Computed values

[TASK] GaB2NP2 in P3m1: calculated lowest direct bandgap = 1.543 eV
[r²SCAN] Al4PAs3 in R3m: mh* (harmonic average over directions) = 0.305 mₑ
[r²SCAN-L] CaNb2Ir2 in I4/mmm: enthalpy of formation = -0.53 eV per atom
[SevenNet-l3i5 (machine-learned potential)] LiFeSeS in I2_12_12_1 (remark: not the ground state): V/N = 21.2 A^3/atom